Calculated properties

According to r2SCAN+rVV10 on rescaled r2SCAN geometries, one H atom captured by the Mo monovacancy in cubic Mo₃Al in Pm3̄n, #223 (remark: not checked against measurements) has a log10 of the vacancy concentration per host atom required to trap 50% of the H at 100 °C of -12.4, a log10 of the vacancy concentration per host atom required to trap 50% of the H at 400 °C of -6.9 and a log10 of the vacancy concentration per host atom required to trap 50% of the H at 800 °C of -4.4.

At the DD-PBE0 on r2SCAN+rVV10 geometries level, TiO₂ in the rutile structure ((111) film at 0% biaxial strain, space group P42/mnm) (remark: not checked against measurements) shows a calculated band gap of 3.0 eV.

At the ωB97X-D3(BJ) level, gaseous InCl(OiPr) (name: chloro(isopropoxo)indium) shows a net Hirshfeld charge on the In atom of 0.50 e, a net Hirshfeld charge on the Cl atom of -0.29 e, an isopropoxide ligand charge (Hirshfeld) of -0.22 e, an integrated spin density on the In atom (Hirshfeld partitioning) of 0.63, an integrated spin density on the Cl atom (Hirshfeld partitioning) of 0.14 and a Hirshfeld spin population on the isopropoxide ligand of 0.23.

At the RPBE on r2SCAN geometries level, an extra Ni atom in amorphous Ni60Nb40 (relaxed from the largest voids, mean over sites) (remark: the same calculation in r2SCAN missed its lab check; a learned potential made the glass; other atoms move most in some hops; single hops understate the barrier to diffusion) shows a lowest hopping barrier (single jump) of 1.23 eV.

According to a collision-limit estimate on PBE0-D3(BJ), the gas-phase reaction AlMe2(acac) → AlMe2 + acac (acac: acetylacetonato) (remark: not checked against measurements) has a log10 of the upper-bound first-order rate constant (s⁻¹) in the high-pressure limit at 200 °C of -40.6, a log10 of the upper-bound first-order rate constant (s⁻¹) in the high-pressure limit at 300 °C of -29.9 and a log10 of the upper-bound first-order rate constant (s⁻¹) in the high-pressure limit at 400 °C of -22.4.

According to optB86b-vdW on r2SCAN geometries, Al migration by the vacancy mechanism in Nb4N3 in I4/mmm (on Nb's site, paired with a vacancy of Nb) (remark: not checked against measurements) has an impurity–vacancy binding energy (positive if attractive) of 0.15 eV.

According to LAK on r2SCAN geometries, an O atom (neighbours Ga at 1.88 Å (which has 3 O), In at 2.10 Å (6 O), In at 2.24 Å (6 O); 3.44 Å from the defect) at an O vacancy (charge +1; the missing O was bonded to 1 In, 1 Ga and 1 Zn; nearest metals Ga at 1.9 Å, Zn at 2.0 Å, In at 2.9 Å, Ga at 3.1 Å and Ga at 3.2 Å) in amorphous In-Ga-Zn oxide (In:Ga:Zn = 1:2:1) (remark: a learned potential made the glass; this form is never the stable one in HSE06) has a site-projected s spin magnetisation (PAW sphere) of 0.006 electrons and a n_p↑ − n_p↓ within the atomic PAW sphere of 0.071 electrons.

At the B2GP-PLYP-D3(BJ)//ωB97X-D3(BJ) level, the dissociative attachment process e + H₂NO → H + HNO⁻ in the gas phase (remark: not checked against measurements) shows a thermodynamic threshold energy at 0 K of 2.31 eV.

According to r²SCAN, a H interstitial defect paired with Ti incorporated on the Si sublattice in β-Si₃N₄ (charge +1, C1 symmetry) has a H-N bond distance at the defect site of 1.071 Å, a H...N separation between the hydrogen of the defect and the closest acceptor it points towards of 1.643 Å and a net integrated spin magnetization of 0 μB.

At the r2SCAN+rVV10 level, the reaction SiH3CH3(g) → SiH2CH3* + H* (dissociative adsorption; SiH2CH3 goes to the Sb atom and H to the Si atom) at the two atoms of one dimer (bare Si and bare Sb) on clean Si(001)-2×1 (2.36 nm² cell) shows a R(Si-Sb) in the transition-state geometry, new bond of 2.98 Å, a R(H-Si) in the transition-state geometry, new bond of 1.54 Å, a d(Si–H) at the TS (bond cleaved) of 1.97 Å and a lower bound on ν_imag at the transition state of 216 cm⁻¹.

According to scalar-relativistic CCSD(T), a two-atom system of uncharged B and Mn in free space (lowest electronic state found, spin-unrestricted) (remark: unlike r2SCAN's) has a net number of unpaired spins at a separation of 0.6 Å of 0.00.

According to LDA on r2SCAN+rVV10 geometries, the 180° polarization domain wall on (213̄0) in wurtzite-structure AlN (an IDB* with a kink every 2½ cells, whose step moves those kinks) (remark: not checked against measurements) has a domain wall formation energy per unit area of 302.8 mJ/m² and a DW migration barrier (whole wall, one step) of 193.2 mJ/m².

At the r2SCAN+rVV10 level, the reaction Ru(tmm)(CO)3 → Ru(tmm)(CO)2* + CO (Ru(tmm)(CO)3 = tricarbonyl(trimethylenemethane)ruthenium) at a full inhibitor layer of butanethiol (bound by BuSH + OH* → C4H9S* + H2O; 5.2 per nm²), less one molecule per cell, on OH-terminated amorphous InGaZnO₄ (6.9 OH nm⁻²) (1.16 nm² cell) (remark: not checked against measurements; one patch of a glass that a learned potential made; the slab has a lower form) shows an adsorbed-product state energy with respect to the isolated reactants of 2.45 eV and a net reaction energy with reactants and products at infinite separation of 2.46 eV.

According to r2SCAN-D4//ωB97X-D3(BJ), gaseous WO(NMe2) (name: (dimethylamido)oxotungsten) (remark: not checked against measurements) has a vertical IE of 7.55 eV and a vertical electron affinity (VEA) of 0.83 eV.

According to PBEsol, tetragonal YCu₂Si₂ in I4/mmm, #139 (r2SCAN structure) has a Sharvin conductance per unit area through the (001) plane of 0.501 ×10¹⁵ S/m², a Sharvin conductance per unit area through the (100) plane of 0.471 ×10¹⁵ S/m², a Sharvin conductance per unit area through the (110) plane of 0.448 ×10¹⁵ S/m², a Sharvin conductance per unit area through the (101) plane of 0.478 ×10¹⁵ S/m² and a Sharvin conductance per unit area through the (111) plane of 0.453 ×10¹⁵ S/m².

According to rev-vdW-DF2, solid Nb(C7H7)(C5H4Me) (C7H7 has SMILES C1=CC=C[CH-]C=C1) (molecular crystal, space group P21/c, 4 formula units per primitive cell, hypothetical packing copied from the Ta analogue) has a calculated density of 1.684 g/cm³ and a lattice constant along the unique axis of 8.072 Å.

At the rev-vdW-DF2 level, ZrCl₄/Rh(111), clean surface (coverage 1.01 per nm², intact) (remark: the same calculation in r2SCAN+rVV10 missed its lab check) shows an adsorption energy (negative if bound) of -2.31 eV.

According to rev-vdW-DF2, the reaction CH3CH2CH3* → CH3CH2CH2* + H* on Si-terminated PtSi(011) (axes b < a < c) (remark: not checked against measurements) has a reaction energy at infinite separation of the adsorbed species of -1.04 eV.

According to ωB97M-V//ωB97X-D3(BJ), gaseous SiHMe2Cl (name: chlorodimethylsilane) has a ΔE_relax (cation, neutral geometry → cation geometry) of -0.66 eV.

According to HSE06 on r2SCAN geometries, an O atom (bonded to 1 In and 2 Ga at 1.81 to 2.16 Å) in a-In–Ga–Zn–O with cation ratio In:Ga:Zn = 2:3:1 (defect-free, quenched sample 2) (remark: such values missed their lab check; a learned potential made the glass) has a ¹⁷O quadrupolar coupling constant C_Q of 4.36 MHz.

According to r2SCAN ΔSCF on r2SCAN+rVV10 geometries, an O atom (bonded to H and C, and to Mg of the surface; donating an H bond to O) of intact adsorbed MeOH on bare MgO (100) substrate (coverage 0.71 per nm²) has an O 1s core-level binding energy (CLBE, from the surface's pre-adsorption vacuum level, aligned to one measured peak) of 537.47 eV, an oxygen 1s core-electron binding energy shift (ΔCEBE) from the same level in the substrate of 3.60 eV, a ΔBE_initial(O 1s) vs. substrate peak of 2.52 eV and a final-state contribution to the O 1s core-level shift relative to the substrate peak of 1.08 eV.

According to B2GP-PLYP-D3(BJ)//ωB97X-D3(BJ), the gas-phase dissociative ionization e⁻ + Ni(EtCp)(OH) → Ni(OH) + EtCp⁺ + 2 e⁻ (remark: not checked against measurements; spin-contaminated; an electronic state is unsure; a ground state's spin is unsure) has a thermodynamic threshold energy at 0 K of 11.60 eV.

According to PBEsol, monoclinic (P21/c) Hf0.5Zr0.5O2 with Al on 6.25% of the cation sites and compensating vacancies on 1.56% of the O sites (clamped to the polar phase's (001) plane at 0% biaxial strain, in its own lowest orientation, one quasi-random Hf15Zr15Al2O63 cell) (remark: not checked against measurements) has a shortest axis of the pseudocubic unit cell of 5.014 Å, an intermediate pseudocubic lattice constant of 5.230 Å and a longest pseudocubic lattice parameter of 5.264 Å.

At the one-shot HSE06 on r2SCAN+rVV10 orbitals and geometries level, an unsupported 8-cation-layer (101) slab cleaved from ferroelectric o-HfO₂ (Pca21) (polar axis c, bare) (remark: not checked against measurements) shows an E_rel of the parent crystal (reference: bulk monoclinic P21/c) of 71.9 meV per cation.